Computed values

F3O3V2 (P1, no. 1) by r2SCAN+U → C45 -9.7 GPa, C46 -5.0 GPa, C56 9.9 GPa
LiHgPO4 (P-421m) by r2SCAN → C11 146 GPa, C12 111 GPa, C13 64.1 GPa, C33 83.3 GPa, C44 27.2 GPa, C66 63.7 GPa
DyGa4Ni (Cmcm, no. 63) by r2SCAN → C11 176 GPa, C12 51.9 GPa, C13 82.5 GPa, C22 185 GPa, C23 58.6 GPa, C33 152 GPa
Mo2O7Sr3 (Immm, no. 71) by r2SCAN+U → C44 66.5 GPa, C55 63.8 GPa, C66 61.0 GPa
BiPSnSr2 (P21/m, no. 11) by r2SCAN+rVV10 → C44 20.3 GPa, C55 12.8 GPa, C66 8.8 GPa, C15 6.6 GPa, C25 -0.8 GPa, C35 0.2 GPa
Cu3Ag (P21/m) by r2SCAN → C11 151 GPa, C12 121 GPa, C13 140 GPa, C22 200 GPa, C23 117 GPa, C33 147 GPa
Ba2O11P2TeZn2 (P21/c, no. 14) by r2SCAN → C44 37.9 GPa, C55 24.8 GPa, C66 20.3 GPa, C15 -8.2 GPa, C25 -2.1 GPa, C35 -1.3 GPa
Fe3O14P4Zn (P21/c, no. 14) by r2SCAN+U → C46 -9.0 GPa
GeV6W (Pm-3, no. 200) by r2SCAN → C11 317 GPa, C12 148 GPa, C44 85.2 GPa
AgCu2Pd3 (P4/mmm, no. 123) by r2SCAN → C11 208 GPa, C12 116 GPa, C13 155 GPa, C33 171 GPa, C44 84.2 GPa, C66 49.7 GPa
Co4Fe5Ge (C2/m, no. 12) by r2SCAN → C44 80.7 GPa, C55 120 GPa, C66 140 GPa, C15 40.6 GPa, C25 -24.6 GPa, C35 -11.9 GPa
Mg2NbNi3Sb3 (Cc, no. 9) by r2SCAN → C44 71.0 GPa, C55 71.3 GPa, C66 71.4 GPa, C15 -1.1 GPa, C25 0.9 GPa, C35 -0.5 GPa